Computed values

rev-vdW-DF2 predicts that CO2 adsorbed on Ru/Si-terminated CsCl-type RuSi(110) precovered with 6.2 CO per nm² (cell cross-section 0.97 nm^2) has an O-C bond length of the adsorbed species of 1.17 angstrom.